| compound | case | theory | remark | result |
|---|---|---|---|---|
| Ga dangling bond (backed by three As) with added H near the interface of HfO2 on GaAs(110) | 0.9 Å below interface 1 on the GaAs side, top HfO2/GaAs(110) interface | HISS | one site in one model; a lower structure may be missing; not checked against measurements | reaction energy ΔE of passivation by atom exchange with H2 molecules, for a Fermi level in the middle of the GaAs band gap (ΔE < 0 if exothermic) -0.52 eV |
| N replacing one Si atom near the interface of the Al2O3/Si(001) stack after H addition | 3.5 Å below the upper Al2O3/Si(001) interface (interface 1), in the Si | HISS | one site in one model; the passivant doesn't stay bonded at the defect; not checked against measurements | ΔE_rxn for passivation (ref. molecular H2, EF at Si midgap, neg. = exothermic) -0.84 eV |
| oxygen vacancy with 2 incorporated hydrogen atoms near the interface of amorphous Al2O3 on amorphous InGaZnO4 | 5.1 Å deep in a-Al2O3, measured from interface 1 | HISS | one site in one model; a nearby site is lower; a lower state of another sort isn't counted; a lower structure may be missing; the passivant doesn't stay bonded at the defect; not checked against measurements | passivation reaction energy referenced to H2 molecules, with the Fermi level at mid-gap of amorphous InGaZnO4 (negative = exothermic) -3.00 eV |
| Ga dangling bond (backed by two As and one O) with added H near the interface of Al2O3 on Ga-terminated GaAs(001) | interface 1 (cation-terminated upper (001) face of GaAs under Al2O3), 0.7 Å into GaAs | r²SCAN | one site in one model; a lower structure may be missing; not checked against measurements | reaction energy ΔE of passivation by atom exchange with H2 molecules, for a Fermi level in the middle of the GaAs band gap (ΔE < 0 if exothermic) -0.50 eV |
| O vacancy with added H near the amorphous Al2O3/amorphous InGaZn4O7 interface | 0.2 Å deep in a-InGaZn4O7, measured from interface 2 | r²SCAN | one site in one model; a lower structure may be missing; the passivant doesn't stay bonded at the defect; includes a wider rearrangement of the stack; not checked against measurements | passivation reaction energy referenced to H2 molecules, with the Fermi level at mid-gap of amorphous InGaZn4O7 (negative = exothermic) -1.70 eV |
| oxygen vacancy with 2 incorporated hydrogen atoms near the interface of amorphous HfO2 on amorphous InGa3Zn2O8 | 1.0 Å deep in a-HfO2, measured from interface 1 | HISS | one site in one model; includes a wider rearrangement of the stack; a lower structure may be missing; the passivant doesn't stay bonded at the defect; not checked against measurements | passivation reaction energy referenced to H2 molecules, with the Fermi level at mid-gap of amorphous InGa3Zn2O8 (negative = exothermic) -3.35 eV |
| O vacancy with added 2 H near the interface of amorphous SiO2 on amorphous InGaZnO4 (model 2) | 0.5 Å deep in a-SiO2, measured from interface 2 | r²SCAN | one site in one model; includes a wider rearrangement of the stack; the passivant doesn't stay bonded at the defect; not checked against measurements | passivation reaction energy referenced to H2 molecules, with the Fermi level at mid-gap of amorphous InGaZnO4 (negative = exothermic) -2.01 eV |
| regular Si-Si bond with added H near the interface of Si4O5N2 on Si(001) | at a depth of 1.0 Å in the Si from interface 1 | r²SCAN | one site in one model; the passivant doesn't stay bonded at the defect; not checked against measurements | ΔE_rxn for passivation (ref. molecular H2, EF at Si midgap, neg. = exothermic) 0.45 eV |
| W on In's site with added H near the interface of amorphous HfO2 on amorphous In3GaZn2O8 | 3.0 Å into the amorphous In3GaZn2O8 from interface 1 | HSE | one site in one model; the passivant doesn't stay bonded at the defect; not checked against measurements | passivation reaction energy referenced to H2 molecules, with the Fermi level at mid-gap of amorphous In3GaZn2O8 (negative = exothermic) -1.43 eV |
| N on Si's site with added H near the interface of pseudomorphic Si0.75Ge0.25 on Si(001) | at a depth of 3.7 Å in the Si from interface 1 | HSE | one site in one model; not checked against measurements | reaction energy ΔE of passivation by atom exchange with H2 molecules, for a Fermi level in the middle of the Si0.75Ge0.25 band gap (ΔE < 0 if exothermic) -0.67 eV |
| Sn on In's site with added H near the interface of amorphous Al2O3 on bixbyite In2O3(001) | 0.9 Å into the bixbyite In2O3 from interface 1 | r²SCAN | one site in one model; not checked against measurements | passivation reaction energy Er w.r.t. molecular H2, with the Fermi level midway between the VBM and CBM of In2O3 in the bixbyite structure (negative values exothermic) -1.18 eV |
| O vacancy with added H near the amorphous HfO2/amorphous In2O3 interface | 1.3 Å deep in a-In2O3, measured from interface 1 | HISS | one site in one model; a nearby site is lower; a lower state of another sort isn't counted; a lower structure may be missing; the passivant doesn't stay bonded at the defect; its depth differs with its charge; not checked against measurements | passivation reaction energy referenced to H2 molecules, with the Fermi level at mid-gap of amorphous In2O3 (negative = exothermic) -2.17 eV |